{"formula": "chalcopyrite zinc germanium arsenide", "sg": "I-42d, no. 122", "case": "(101) surface", "xc": "DFT (r2SCAN)", "surface energy per unit area [J m⁻²]": 0.75}
{"formula": "Cs4Cd2GeSiTe8", "sg": "P-42m", "case": "(110) surface", "xc": "r²SCAN+rVV10", "remark": "may be polar", "surface energy per unit area [J m⁻²]": 0.66}
{"formula": "BaHfTe3", "sg": "Pnma, no. 62", "case": "(110) surface", "xc": "DFT (r2SCAN)", "surface energy per unit area [J m⁻²]": 0.39}
{"formula": "Ta2W3Si10", "sg": "I4/mmm, no. 139", "case": "(114) surface", "xc": "DFT (r2SCAN)", "surface energy per unit area [J m⁻²]": 2.55}
{"formula": "Li2Ca3O4", "sg": "R-3m, no. 166", "case": "(10-17) surface", "xc": "DFT (r2SCAN)", "surface energy per unit area [J m⁻²]": 0.74}
{"formula": "Cu2CdGeTe2S2", "sg": "C2, no. 5", "case": "(100) surface", "xc": "DFT (r2SCAN)", "remark": "may be polar", "surface energy per unit area [J m⁻²]": 0.72}
{"formula": "ordered Hf0.75Ti0.25NiGe", "sg": "P-43m, no. 215", "case": "(100) surface, spin-paired calculation", "xc": "DFT (r2SCAN)", "remark": "may be polar", "surface energy per unit area [J m⁻²]": 2.28}
{"formula": "CuAu-ordered GaSb0.5As0.5", "case": "(210) surface", "xc": "r²SCAN+rVV10", "surface energy per unit area [J m⁻²]": 0.82}